Computed values

crystal	case	functional	result
C6H6-precovered Mo(110) (1.7 C6H6 per nm²) with adsorbed N2	supercell area of 1.75 nm²	rev-vdW-DF2	shortest bond from adsorbate N to surface Mo 2.07 Å; N-N bond length within the adsorbate 1.33 Å
NH2(ads) on Mo5Si3(110) with Si termination	-	rev-vdW-DF2	shortest bond from adsorbate N to surface Mo 2.15 Å; N-H bond length within the adsorbate 1.02 Å